[r²SCAN on HSE06 geometries] diamond cubic elemental silicon [Fd-3m], defect pair of a B substitutional and a Te substitutional, charge 0, spin 1/2, about Cs symmetry, nucleus: Si with 4 Si at 2.36 Å, 4.5 Å from the atom with the most spin (remark: the cell is far too small for this state; sensitive to the k-mesh; the isotropic part lacks core polarization): isotropic ²⁹Si hyperfine coupling a = -18.9 MHz, axial ²⁹Si hyperfine coupling b (A∥ = a + 2b) = 0.14 MHz
[r²SCAN on HSE06 geometries] 3C-carborundum, defect pair of C on the Si site and a Si monovacancy, 3C polytype, charge -1, spin 3/2, about Cs symmetry, nucleus: Si with 4 C at 1.83 to 1.91 Å, 5.13 Å from the atom with the most spin (remark: the isotropic part lacks core polarization): isotropic ²⁹Si hyperfine coupling a = 8.33 MHz, axial ²⁹Si hyperfine coupling b (A∥ = a + 2b) = 0.10 MHz